DFT results

We ran PBEsol+DMFT on CoLi2Sr2O2S2 (I4/mmm, tetragonal) (+1.5% uniaxial strain along [001], other dimensions held) and found that its maximum PM-phase persistent d-shell moment is 2.803 μB and its largest equal-time local magnetic moment of any d shell is 2.849 μB.
When Rb2AsOF5 (I4mm) is calculated with HSE06, the calculated band gap E_g is 5.5 eV.
We ran mBEEF on SnNb8 (Fmmm, orthorhombic) and found that its D(E) averaged from about 0.2 eV below to about 0.2 eV above E_F is 1.000 states/eV per atom.
When Pb2CdS2Se (Cm) (+2% biaxial strain in the (001) plane) is calculated with mBEEF, the mean atomic volume is 29 Å³/atom.
We ran LDA on WSc (P4/nmm, tetragonal) and found that its D(E) averaged from about 0.2 eV below to about 0.2 eV above E_F is 0.788 states/eV per atom and its average v_F is 3.375 10⁵ m/s.
We ran MS2 on AlB2-type manganese diboride (+1.5% uniaxial strain along [1-100], other dimensions held) and found that its D(E) averaged from about 0.4 eV below to about 0.4 eV above E_F is 0.176 states/eV per atom and its maximum site-projected spin moment is 2.844 μB. In experiments on unstrained MnB2 (P6/mmm), the ordered moment is 2.6 μB (for Mn, 77 K).
We ran r²SCAN on SnSi3 (P-4m2) (+1.5% uniaxial strain along [100]) and found that its cell length c is 5.719 Å, its theoretical density is 3.572 g cm⁻³, its mean nearest-neighbour distance is 2.443 Å, its shortest Si–neighbor distance in the first coordination shell is 2.398 Å, its first-shell Si bond distance (max.) is 2.572 Å and its strain averaged over the two transverse directions is -0.315 %.
We ran SevenNet-l3i5 (machine-learned potential) on V2NbMoC3 (R3m) and found that its min. optical phonon freq. at Γ (imag. as negative) is 89.94 cm⁻¹.
We ran HSE06 on Zr4CN (Cmmm, orthorhombic) (-2% biaxial strain in the (010) plane) and found that its mean atomic volume is 16 Å³/atom.
When InPt2Sr2 (Immm, orthorhombic) is calculated with OFR2, the calculated band gap E_g is 0.0 eV.
We ran r²SCAN on Ag2Al (C2/c) (on the lattice of Ag2In) and found that its D(E) averaged from about 0.2 eV below to about 0.2 eV above E_F is 0.321 states/eV per atom.
We ran r2SCAN+D3(BJ) on La2GaAl (R3m) and found that its mean atomic volume is 26 Å³/atom.